At the HSE06 on r²SCAN geometries level, an O atom (bonded to 3 In and 1 Zn; 3.50 Å from the defect) at interstitial H (charge -1; as a hydroxyl; nearest metals In at 2.6 Å, In at 2.6 Å, In at 2.8 Å, In at 2.9 Å and Zn at 2.9 Å) in amorphous In-Ga-Zn-O (In:Ga:Zn = 10:1:1) (remark: such values missed their lab check; a learned potential made the glass; metals trap two of the electrons, and in HSE06 such forms are almost never as stable as charge +1; includes a lasting rearrangement of the glass) shows a ¹⁷O NMR quadrupolar coupling parameter C_Q of 4.28 MHz.